1. Li2CuMgF6 (P1, no. 1): DFT (r2SCAN) site moments (Cu) 0.79 μB
2. CaScMg2 (P4/mmm, no. 123): DFT (r2SCAN) site moments (Sc) 0.19 μB
3. GdY2Pd3In3 (Amm2): DFT (r2SCAN) site moments (Gd) 7.13 μB
4. Ba2UCmO6 (Fm-3m, no. 225): r²SCAN+U site moments (U) 0.94 μB, site moments (Cm) 6.27 μB
5. GdCrPoO6 (P-31c, no. 163): DFT (r2SCAN) site moments (O) 0.00 μB
6. ScPuF6 (Fm-3m, no. 225): DFT (r2SCAN) site moments (Pu) 4.39 μB
7. ZrNi6In (P4/mmm, no. 123): DFT (r2SCAN) site moments (Zr) -0.03 μB
8. NaCrAsO (Pmma, no. 51): DFT (r2SCAN) site moments (Cr) 2.02 μB, site moments (As) -0.27 μB, site moments (O) -0.10 μB
9. MgVRhIr (P4mm, no. 99): DFT (r2SCAN) site moments (V) 0.78 μB
10. CoNiGa2 (P4/mmm, no. 123): DFT (r2SCAN) site moments (Co) 1.10 μB, site moments (Ni) 0.18 μB
11. Hf3Fe2Ni (P4/mmm, no. 123): DFT (r2SCAN) site moments (Fe) 1.33 μB, site moments (Ni) 0.27 μB
12. TaVI6 (P-31m, no. 162): r²SCAN+U+rVV10 site moments (Ta) -0.54 μB, site moments (V) 2.54 μB